tetragonal InNi₂Ga [No. 123]
functional: vdW-DF2
electronic density of states near the Fermi level (within about 0.2 eV): 0.511 states/eV per atom
mean Fermi speed: 5.805 10⁵ m/s
isotropic shear modulus μ (Hill approximation): 22.42 GPa
isotropic Young's modulus in the Voigt–Reuss–Hill (VRH) scheme: 61.88 GPa
C11: 111.9 GPa
C12: 81.90 GPa

orthorhombic TaSi [No. 62], [001] axis strained uniaxially by +1%
functional: r²SCAN
longest center-to-vertex distance in the Ta coordination polyhedron: 2.694 angstrom
mean ε_trans: -0.319 %